Q: What does r2SCAN meta-GGA give for hexagonal La2O3 (-1.5% strain applied along the [11-20] axis)?
A: The mean transverse normal strain is 0.681 %.